1. Cr-doped polar orthorhombic ZrO2 (Pca2₁) with Cr on 18.8% of cation sites and charge-compensating vacancies on 4.69% of O sites, zero stress, one Zr26Cr6O61 special quasirandom structure (SQS): r2SCAN (remark: not checked against measurements; the polar phase is strongly distorted) cell length a 5.225 angstrom, lattice parameter b 5.046 angstrom, lattice parameter c 5.073 angstrom
2. In-Zn-O in the amorphous phase (In:Zn at. ratio 1:1), O atom (neighbours In at 2.08 Å (which has 5 O), In at 2.10 Å (5 O), In at 2.21 Å (6 O), In at 2.29 Å (5 O)), quenched, defect-free, sample ID 3, 1 eV broadening applied, energy calibrant: measured ZnO peak: LAK with a full core hole on r2SCAN geometries (remark: not checked against measurements; a learned potential made the glass) O K-edge absorption cross section at the 1st of 3 peaks 1.03 Mb, O K-edge XAS peak cross-section (peak 2 of 3) 0.64 Mb, σ_peak (O K-edge XAS, peak 3 of 3) 0.51 Mb